| crystal | system | theory | remark | result |
|---|---|---|---|---|
| ruthenium–osmium neutral-atom pair in isolation | lowest electronic state found, classical scattering, repulsive part of the potential, vs. center-of-mass energy | scalar-relativistic PBE0 | not checked against measurements | momentum transfer cross-section σmt at a collision energy of 100 eV 4.76 Å²; momentum transfer cross-section σmt at a collision energy of 300 eV 3.28 Å²; momentum transfer cross-section σmt at a collision energy of 1000 eV 1.97 Å²; momentum transfer cross-section σmt at a collision energy of 3000 eV 1.12 Å² |
| HBr adsorption on Ge(100)-2×1 with a single Cl on each atom of every dimer | adsorbed as the whole molecule, 0.78 per square nanometre | RPBE-D3//r2SCAN+rVV10 | not checked against measurements | energy of adsorption, negative when adsorption is favorable -0.16 eV |